Computed values

TaPd2Au6 (C2/m) by r2SCAN meta-GGA → states at Fermi level with spin-orbit coupling 0.59 per eV per atom
CdPtCa (Pnma) by r2SCAN meta-GGA → states at Fermi level with spin-orbit coupling 0.35 per eV per atom
Bi12Ni4Sr (Im-3) by r2SCAN+rVV10 → states at Fermi level with spin-orbit coupling 0.58 per eV per atom
AgPd3Sb8 (R-3) by r2SCAN meta-GGA → states at Fermi level with spin-orbit coupling 0.35 per eV per atom
Nb4FeTe4 (Pbam) by r2SCAN+rVV10 → states at Fermi level with spin-orbit coupling 0.47 per eV per atom
Sc6HfZr5 (C2/m) by r2SCAN meta-GGA → states at Fermi level with spin-orbit coupling 1.52 per eV per atom, cohesive energy with spin-orbit coupling 4.75 eV/atom
AuRu2Y3 (P4/mmm) by r2SCAN meta-GGA → states at Fermi level with spin-orbit coupling 0.51 per eV per atom
La5Au3 (C2/m) by r2SCAN meta-GGA → states at Fermi level with spin-orbit coupling 1.07 per eV per atom
Sn3Au8Ca (R3m) by r2SCAN meta-GGA → states at Fermi level with spin-orbit coupling 0.29 per eV per atom
Sr2Pd4GaSn3 (P-4m2) by r2SCAN meta-GGA → states at Fermi level with spin-orbit coupling 0.51 per eV per atom
Rh4Sr3Sb4 (Immm) by r2SCAN meta-GGA → states at Fermi level with spin-orbit coupling 0.58 per eV per atom
Rb3LiHg2F9 (P-3m1) by r2SCAN meta-GGA → states at Fermi level with spin-orbit coupling 0.16 per eV per atom
Hf3Ni2Au3 (P-62m) by r2SCAN meta-GGA → states at Fermi level with spin-orbit coupling 0.58 per eV per atom
La3PtGa10 (Pmmm) by r2SCAN meta-GGA → states at Fermi level with spin-orbit coupling 0.30 per eV per atom
Pt5MnSb (P4/mmm) by r2SCAN meta-GGA → states at Fermi level with spin-orbit coupling 0.45 per eV per atom
Pt3Cu3Al2 (Pmmm) by r2SCAN meta-GGA → states at Fermi level with spin-orbit coupling 0.22 per eV per atom, cohesive energy with spin-orbit coupling 4.89 eV/atom
Sr3SnRuO7 (I4mm) by r2SCAN meta-GGA → states at Fermi level with spin-orbit coupling 0.18 per eV per atom
ordered Hf0.5Zr0.5Ni2Al (P-6m2) by r2SCAN meta-GGA → states at Fermi level with spin-orbit coupling 0.68 per eV per atom, cohesive energy with spin-orbit coupling 5.28 eV/atom
Ta2Nb3Mo4 (P-3m1) by r2SCAN meta-GGA → states at Fermi level with spin-orbit coupling 0.62 per eV per atom
InAu3Ca3 (C2/m) by r2SCAN meta-GGA → states at Fermi level with spin-orbit coupling 0.51 per eV per atom
InBiS2 (P2) by r2SCAN+rVV10 → states at Fermi level with spin-orbit coupling 0.23 per eV per atom
Ta2ULiN4 (P2/m) by r2SCAN meta-GGA → states at Fermi level with spin-orbit coupling 0.34 per eV per atom
In2PtNi2Sc5 (P4/mbm) by r2SCAN meta-GGA → states at Fermi level with spin-orbit coupling 0.65 per eV per atom
PtPdV (Cmcm) by r2SCAN meta-GGA → states at Fermi level with spin-orbit coupling 0.52 per eV per atom